Simulation summary

Crystal; Space group; Case; Theory; Remark; Result; experimental value
K3BP2; C2/c; point defect Sb_{P}, 1 of 8 replaced; HSEsol; -; "calculated maximum bandgap in the neighbourhood of the Fermi energy 2.290 eV; calculated occupied-unoccupied gap 2.290 eV"; -
Ba2S; P4/nmm; point defect S_{i}[0], supercell of 24 atoms, under barium-rich conditions; hybrid DFT (HSE06); doubtful: it includes the strain energy of another functional's geometry; energy of formation 0.05 eV; -
CsMgTlCl6; P312; (11-20) surface, 9.9 Å film; hybrid DFT (HSE06); -; γ_surf 0.14 J/m^2; -
BaCuAs; I41md; (110) face, film thickness 9.4 Å; hybrid DFT (HSE06); -; γ_surf 0.56 J/m^2; -
WRh2; P21/m; -; DFT (r2SCAN); -; average DOS within approximately ±0.4 eV of the Fermi level 0.679 states/eV per atom; -
MgCd2Se3; P-3m1; (10-10) face, film thickness 6.8 Å; HSEsol; -; calculated minimum direct band gap 1.583 eV; -
TiCoAl2; P4/mmm; point defect Vac_{Al}[0], 32-atom simulation cell; MVS; -; average DOS within approximately ±0.4 eV of the Fermi level 0.827 states/eV per atom; -
Cu11Sb3; Pm; point defect Vac_{Cu}[0] (site 2 of 11), 28-atom simulation cell; DFT (r2SCAN); -; "average displacement of first-nearest-neighbor atoms away from the defect site -0.010 Å; largest displacement of a host atom 0.170 Å"; -
Ni3Ga7; Im-3m; point defect Pt_{Ni}, 1 of 12 replaced; DFT (r2SCAN); -; substitution energy -0.76 eV; -
SnSiTe3; P-31m; 2D sheet, 1-layer; r²SCAN+rVV10; -; average DOS within approximately ±0.2 eV of the Fermi level 0.409 states/eV per atom; -
BaIr; P63/mmc; -; DFT (PBEsol); doubtful; average DOS within approximately ±0.4 eV of the Fermi level 0.582 states/eV per atom; -
NbMoW2; Imm2; -; r²SCAN+SOC; -; atomic volume 16.3 Å³/atom; -
Ta2W2Mo; R-3m; -; DFT (PBEsol); -; lowest optical phonon frequency at Γ (imaginary shown as negative) 153.7 cm-1; -
Cs4PdPtTe4; C2/m; -; hybrid DFT (HSE06); -; calculated band-gap energy 1.39 eV; -
V5W3Pd4; I4mm; -; vdW-DF2; -; average DOS within approximately ±0.4 eV of the Fermi level 0.839 states/eV per atom; -
AgHg2GaSe4; I-42m; point defect Tl_{Hg}, 1 of 8 replaced; revTPSS; doubtful: it includes the strain energy of another functional's geometry; substitution energy 0.28 eV; -
In5GaP2Sb4; Pmm2; Cd substituting for In (site 4 of 5), 1 in 10; hybrid DFT (HSE06); -; calculated occupied-unoccupied gap 0.000 eV; -
Sn4PtS9Se; Cm; -; r²SCAN+D3(BJ); -; atomic volume 22.6 Å³/atom; -
KLi2F3; I4/mmm; (100) face, film thickness 5.6 Å; N12-SX; -; EA 1.00 eV; -
α-NiMoO4; C2/m; point defect Nb_{Mo} (site 1 of 2), 1 of 4 replaced; hybrid DFT (HSE06); -; "calculated maximum bandgap in the neighbourhood of the Fermi energy 2.907 eV; calculated occupied-unoccupied gap 0.000 eV; net spin magnetisation per cell 7 Bohr magnetons; maximum local spin moment 1.705 Bohr magnetons"; undoped NiMoO4 (C2/m): band gap 2.2 eV
Ti3Nb2C4; C2/m; -; r²SCAN+rVV10; -; average DOS within approximately ±0.4 eV of the Fermi level 0.337 states/eV per atom; -
Ti2InN; R3m; (11-20) surface, 4.6 Å film; hybrid DFT (HSE06); doubtful: it includes the strain energy of another functional's geometry; γ_surf 1.82 J/m^2; -
ordered SnS1.25Te0.75; P3m1; point defect S_{i}[0], 36-atom simulation cell; rVV10; -; average DOS within approximately ±0.4 eV of the Fermi level 0.341 states/eV per atom; -
NiBi2O6; Pnnm; neutral Ni interstitial, 36-atom cell; DFT (PBEsol); doubtful; "average DOS within approximately ±0.4 eV of the Fermi level 0.346 states/eV per atom; spin polarisation in the vicinity of the Fermi level -11.18 %; net spin magnetisation per cell 0.750 Bohr magnetons; maximum local spin moment 1.338 Bohr magnetons"; -
Ba2Pd4Zn3Ga; P-4m2; -; DFT (r2SCAN); -; "lattice parameter a 4.500 Å; lattice constant c 10.39 Å"; -
K3NiO2; P41212; point defect Ag_{Ni}, 1 of 4 replaced; DFT (r2SCAN); doubtful: two programs disagree under PBEsol; net spin magnetisation per cell 3 Bohr magnetons; -
Ba2As; Fm-3m; (110) face, film thickness 13.6 Å; DFT (PBEsol); -; work function φ 2.40 eV; -
SnGeO3; R-3; 2D sheet, 1-layer; DFT (r2SCAN); -; average electron effective mass 0.94 m0; -
Zr4N5; C2/m; point defect Vac_{Zr}[0] (site 1 of 2), 27-atom simulation cell; DFT (r2SCAN); -; "average displacement of first-nearest-neighbor atoms away from the defect site 0.176 Å; largest displacement of a host atom 0.277 Å"; -
C; R-3m; point defect S_{C} (site 1 of 2), doped with 1.92% sulfur; SOGGA; -; calculated occupied-unoccupied gap 0.034 eV; -
vacancy-ordered double perovskite Rb2ZrCl6; -; point defect Vac_{Zr}[0], 36-atom simulation cell; WC; -; "calculated maximum bandgap in the neighbourhood of the Fermi energy 2.983 eV; calculated occupied-unoccupied gap 0.000 eV"; -
Ni3Ge2; R-3m; -; DFT-LDA; doubtful: it includes the strain energy of another functional's geometry; E_form -0.30 eV/atom; -